First-principles data

- bare TiN(100) surface, reaction [CH3O3S]* + MoCl5 → Cl* + [CH3O3S]MoCl4* at a full inhibitor layer of methanesulfonic acid (bound by MeSO3H → CH3SO3* + ½ H2; 5.6 per nm²), less one molecule per cell,, 1.78 nm² supercell: rev-vdW-DF2//r²SCAN+rVV10 (remark: not checked against measurements; from a constrained structure, not a true saddle; the adsorbed precursor is ionized, so this holds only at about one per cell) activation barrier relative to the adsorbed state 4.01 eV
- HfO₂(-111) (monoclinic, hydroxylated, terminal OH 2.3/nm², bridging OH 2.3/nm²), reaction Mo(CO)6 → MoC6O6* (in which the surface's O-H bond parts), 1.31 nm² supercell: rev-vdW-DF2//r²SCAN+rVV10 (remark: r2SCAN+rVV10 missed its lab check on barriers) activation barrier relative to the adsorbed state 0.60 eV, ΔETS (vs. separated reactants) -0.04 eV
- (101) face of α-cristobalite (SiO₂) bearing 4.9 silicon–hydrogen bonds per square nanometer, reaction Si-H* + Hf(NEtMe)4 → Si-Hf(NEtMe)3* + HNEtMe (Hf(NEtMe)4 = tetrakis(ethylmethylamido)hafnium), 1.63 nm² supercell: rev-vdW-DF2//r²SCAN+rVV10 (remark: r2SCAN+rVV10 missed its lab check on barriers) activation barrier relative to the adsorbed state 1.18 eV, ΔETS (vs. separated reactants) 0.57 eV
- β-Si₃N₄(0001) with 6.0 Si-H/nm² and 6.0 NH/nm², reaction N-H* + Ru(EtCp)2 → N-Ru(EtCp)* + EtCpH (Ru(EtCp)2 = bis(ethylcyclopentadienyl)ruthenium), 1.50 nm² supercell: r²SCAN+rVV10 (remark: this method missed its lab check on barriers) activation barrier relative to the adsorbed state 3.08 eV, ΔETS (vs. separated reactants) 2.33 eV